We ran DFT-LDA on Ba2ZrTiO6 [I4mm, tetragonal] (constrained to the Pb2ZrTiO6 lattice) and found that its average nearest-neighbour interatomic distance is 2.131 Å and its average of the 8 shortest interatomic distances from the Ba site is 2.835 Å.